Calculated properties

Compound  Symmetry  Theory  Average distance from the K site to its 6 nearest neighbors [Å]
KTlIn2ICl3  Pm  DFT (PBEsol)  3.241